| Compound | Space group | System | Method | Remark | Result |
|---|---|---|---|---|---|
| LaCo₂GeN | Cmcm | - | r²SCAN | - | formation energy from the elements -0.6 eV atom⁻¹ |
| Sc₇Si₂Te₂ | Imm2 | In on the Si site (InSi), 1 out of 6 | GGA-PBEsol | - | energy of substitution 1.2 eV |
| LaCu₂P₂(1 0 0) surface | I4/mmm | 3.9 Å slab | LDA | doubtful: it includes the strain energy of another functional's geometry | surface energy σ 1.3 J/m2 |
| Pd₅Sn(1 0 0) surface | C2/m | 4.1 Å slab | PET-OMat-S (machine-learned potential) | - | surface energy σ 1.4 J/m2 |
| Y2Se2Te | Immm | - | PET-OMat-S (machine-learned potential) | - | mean atomic volume 32 Å³ per atom |
| ZrPtPdIn(1 1 0) surface | F4̄3m | 6.9 Å slab | HSE12+SOC | doubtful: it includes the strain energy of another functional's geometry | surface energy σ 1.5 J/m2 |
| MnCo₄Ni₄(1 0 0) surface | I4/mmm | 14.8 Å slab | MEAM (force field) | - | surface energy σ 1.9 J/m2 |
| Rb₂K₂HgP₂ | R3̄m | - | GW (G₀W₀@PBE) | - | calculated largest energy gap near the Fermi level 1.522 eV; calculated E_LUMO − E_HOMO 1.522 eV |
| SrMoO₄(0 0 1) surface | P2₁/c | 10.5 Å slab | GGA-PBEsol | doubtful: the cell isn't fully relaxed | calculated bandgap energy 4.0 eV |
| LiTlZnSe2 | C2/m | (110) surface, 11.6 Å film | SG4 | - | valence band maximum below the vacuum level 5.1 eV |
| NaScIn₂Cl₆ | R3 | Mg on the In site (MgIn) (site 2 of 2), 1 out of 8 | r2SCAN+rVV10 | - | total spin moment ms of the cell 1 μB; maximum spin magnetic moment on a single atom 0.211 μB |
| La₆P₃As₂Bi | P1̄ | neutral As vacancy (VAs), 36-atom host supercell, chemical potentials taken from the elemental phases | LDA | doubtful: it includes the strain energy of another functional's geometry | ΔEf 3.0 eV |
| Cd₅PbS₆ | C2/m | - | PET-OMat-S (machine-learned potential) | - | formation energy from the elements -0.5 eV atom⁻¹ |
| cubic Laves phase YbPt₂ | - | Au on the Pt site (AuPt), 1 out of 16 | rMS-RPBEl | doubtful: it includes the strain energy of another functional's geometry | energy of substitution 0.5 eV |
| TiSn₂PtSe₈ | P3m1 | In on the Sn site (InSn) (site 1 of 2), 1 out of 6 | GGA-PBEsol | doubtful | total spin moment ms of the cell 0.000 μB; maximum spin magnetic moment on a single atom 0.000 μB |
| In₅GaP₄Sb₂ | P3m1 | neutral In vacancy (VIn) (site 5 of 5), 36-atom supercell | HSE | doubtful | total spin moment ms of the cell 0.500 μB; maximum spin magnetic moment on a single atom 0.132 μB |
| HfPdNi(1 1 0) surface | I4mm | 9.3 Å slab | v2-sregTM | - | D(E) averaged from about 0.2 eV below to about 0.2 eV above EF 0.662 states/eV per atom |
| Ba2RhAgN | P4/mmm | P substituting for N, 1 in 6 | GGA-PBEsol | - | energy of substitution 0.3 eV |
| Ti4SiBi2 | I4/mcm | (101) surface, 8.9 Å film | GGA-PBEsol | - | D(E) averaged from about 0.2 eV below to about 0.2 eV above EF 1.250 states/eV per atom |
| ZrNi2Si2 | I4/mmm | Mg substituting for Ni, 1 in 10 | r²SCAN | - | unit-cell edge length a 3.750 Å; length of lattice vector c 9.865 Å; avg. dopant–NN distance (4 neighbors) 2.437 Å; volumetric strain based on volume per atom 2.329 % |
| ordered Ga₂S₁.₅Te₁.₅ | Cm | freestanding sheet, 1 layer thick | HSE06+D3(BJ) | - | D(E) averaged from about 0.2 eV below to about 0.2 eV above EF 0.132 states/eV per atom |
| RbMnO₂ | P1̄ | neutral O vacancy (VO) (site 6 of 6), 24-atom supercell | LDA+U | not the ground state; doubtful: a missing or small moment may come from starting with too little spin, or none | total spin moment ms of the cell 24 μB; maximum spin magnetic moment on a single atom 4.358 μB |
| W₆Mo(1 0 0) surface | I4/mmm | 4.7 Å slab | GGA-PBEsol | - | D(E) averaged from about 0.2 eV below to about 0.2 eV above EF 1.244 states/eV per atom |
| CuAl₄ | R3̄m | - | r2SCAN+D3(BJ) | - | D(E) averaged from about 0.2 eV below to about 0.2 eV above EF 0.343 states/eV per atom |
| Sc₃NiCu₂(0 1 0) surface | Cmmm | 20.2 Å slab | r²SCAN | - | surface energy σ 1.4 J/m2 |
| CaLa2Zn | Immm | (001) surface, 18.4 Å film | vdW-DF-cx | doubtful: it includes the strain energy of another functional's geometry | surface energy σ 1.2 J/m2 |
| Sc5Ge3 | Fmmm | neutral H interstitial, 32-atom cell, Ge-rich | LDA | doubtful: it includes the strain energy of another functional's geometry | ΔEf -1.5 eV |
| Cs₂RhF₄Cl₂(1 0 0) surface | I4/mmm | 3.5 Å slab | WC | - | valence band maximum below the vacuum level 5.5 eV |
| Ti₄AuSbN₂ | P6̄m2 | neutral Sb vacancy (VSb), 32-atom host supercell, chemical potentials taken from the elemental phases | r2SCAN+SOC | doubtful: the cell, or its vacuum, may be too small for this result | ΔEf 0.3 eV |
| LiCuGa2Se4 | I-42m | Te substituting for Se, 2.78% Te | HSE | - | unit-cell edge length a 5.558 Å; length of lattice vector c 11.75 Å; avg. dopant–NN distance (4 neighbors) 2.601 Å; volumetric strain based on volume per atom 0.675 % |
| VSe₂H | R3m | freestanding sheet, 1 layer thick | rVV10 | - | electron affinity (EA) 4.5 eV |
| Pt₂B | P6₃/mmc | Cl on the B site (ClB), 1 out of 8 | r2SCAN+D3(BJ) | - | D(E) averaged from about 0.4 eV below to about 0.4 eV above EF 0.387 states/eV per atom |